Tl3MnNp2Te6 [C2/m] by r2SCAN+rVV10 → site moments (Mn) 4.45 μB, site moments (Np) 3.69 μB
Li4CrTaO6 [C2] by r2SCAN+U → formation energy -2.65 eV per atom
CuTcCl6 [C2/m] by r2SCAN+rVV10 → electron mass (at 2° from [101]) 1.1 m_e, electron mass (along b) 16 m_e
Sc2TaRu5Si2 [P4/mbm] by DFT (r2SCAN) → states at Fermi level with spin-orbit coupling 0.39 per eV per atom, cohesive energy with spin-orbit coupling 6.30 eV/atom